DFT results

- orthorhombic CdZn3Se2Te2 (Amm2, no. 38), As-on-Te substitution (next to 2 Cd and 2 Zn), substitution level 1/8: DFT (r2SCAN) substitution energy E_sub 1.25 eV
- monoclinic Pt4Cu3Al(100) (C2/m, no. 12), film 3.9 angstroms in thickness: DFT (PBEsol) density of states N(E) averaged over approximately EF ± 0.2 eV 0.549 states/eV per atom